Computed values

When trigonal GeSi5C5Sn (P3m1) (at 5 GPa) is calculated with GGA-PBEsol, the lowest optical phonon at the zone centre (negative if imaginary) is 61.60 cm⁻¹.